1. indium selenide In₃Se₄ (space group R3̄m, No. 166): r²SCAN+rVV10 electronic DOS in a window of about ±0.4 eV centered on the Fermi energy 0.193 states/eV per atom
2. TiPtNiZn (space group I-4m2), (100) surface, 7.6 Å film: HSE06 hybrid DFT work function 4.4 eV
3. niobium platinum germanide NbPtGe (space group P6̄m2, No. 187), Pt_Ge⁰, 36-site supercell: HSE06 hybrid DFT electronic DOS in a window of about ±0.4 eV centered on the Fermi energy 0.453 states/eV per atom
4. Re3 S4 Sn1 Te4 (space group R3m, No. 160), As_Te (next to 2 Re and 1 Sn), site fraction 1/16: rev-vdW-DF2 electronic DOS in a window of about ±0.4 eV centered on the Fermi energy 0.411 states/eV per atom
5. titanium palladium germanide TiPdGe (space group P6̄2m, No. 189), Ag_Ge (next to 6 Pd and 3 Ti), site fraction 1/9: r2SCAN meta-GGA substitution energy E_sub 2.1 eV
6. YMnNiGe2 (space group I-4m2), (100) surface, 6.0 Å film: DFT (PBEsol) work function 4.1 eV
7. AgCu3 (space group P4/mmm), (110) surface, 9.5 Å film: HSE06 hybrid DFT calculated band gap 0.0 eV
8. Y6Ga6Se2S (space group C2/m): DFT (PBEsol) electronic DOS in a window of about ±0.4 eV centered on the Fermi energy 0.244 states/eV per atom, energy relative to the composition-weighted average of Y₂Ga₂Se and Y₂Ga₂S in their R3̄m forms 2.478 meV atom⁻¹
9. RhPd₂In₄ intermetallic (space group I4/mmm, No. 139), V_Rh⁰, 28-site supercell: HSE06 hybrid DFT electronic DOS in a window of about ±0.4 eV centered on the Fermi energy 0.349 states/eV per atom
10. titanium tin oxide Ti₆Sn₂O (space group Fm3̄m, No. 225): r²SCAN+D3(BJ) volume 16 Å^3/atom
11. Ca4GeS5, (100) film, about 9 Å thick (on the ordered crystal's own axes): HSEsol calculated lowest direct bandgap 3.136 eV
12. NiCuGa₄ intermetallic (space group Fmmm, No. 69), Zn_Ni, site fraction 1/4: r2SCAN meta-GGA electronic DOS in a window of about ±0.4 eV centered on the Fermi energy 0.384 states/eV per atom
13. Al6 As3 P1 Sb2 (space group P3m1, No. 156), V_Al⁰ (site 6 of 6), 48-site supercell: r²SCAN+rVV10 (remark: doubtful) net spin magnetization integrated over the cell 0.234 μB, largest local magnetic moment (spin contribution) 0.048 μB
14. As1 H1 Li2 Sr1(100) slab (space group Cmcm, No. 63), slab thickness = 4.2 Å: SCAN E_vac − E_VBM 3.6 eV
15. lead niobium oxide Pb₃Nb₂O₈ (space group R3̄m, No. 166): r2SCAN meta-GGA CBM effective mass 1.65 m₀
16. indium aluminum arsenide In₅AlAs₆ (space group P31m, No. 157), (101̄0) facet, slab thickness = 12.7 Å: HSE06 hybrid DFT calculated band gap 1.5 eV
17. scandium telluride ScTe₃ (space group Cmcm, No. 63), two-dimensional crystal, 1-layer-thick film: N12-SX work function 4.5 eV
18. CdZnIn4O8 (space group R3m), neutral Cd-on-Zn antisite, 56-atom cell, from the pure elements: PET-OMat-S (machine-learned potential) formation enthalpy 0.7 eV
19. copper molybdenum oxide Cu₆MoO₈ (space group Pm3̄, No. 200), Mo_Cu⁰, 30-site supercell: r2SCAN meta-GGA (remark: doubtful) largest local magnetic moment (spin contribution) 1.296 μB
20. Zr₅Sn₃ intermetallic (space group P6₃/mcm, No. 193), Sb_Sn, site fraction 1/12: HSE06 hybrid DFT electronic DOS in a window of about ±0.4 eV centered on the Fermi energy 0.464 states/eV per atom
21. CaTi₂InGa₃ intermetallic (space group Fmm2, No. 42): DFT (PBEsol) ΔHf -0.4 eV/atom
22. RbIn₃ intermetallic (space group I4̄m2, No. 119): r2SCAN meta-GGA ΔHf -0.2 eV/atom
23. C5 F1 Ti6 (space group C2/m, No. 12), V_C⁰ (site 2 of 3), 36-atom supercell, referenced to the pure elements: r²SCAN+rVV10 formation enthalpy 2.4 eV
24. PtPdNi₂ intermetallic (space group R3̄m, No. 166), (112̄0) facet, slab thickness = 8.0 Å: SevenNet-0 (machine-learned potential) γ_surf 1.9 J m-2